Calculated properties

Compound  Symmetry  Method  Theoretical band-gap energy [eV]
AlGa₃TeSeS₂  Cm, monoclinic  r2SCAN+D3(BJ)  1.34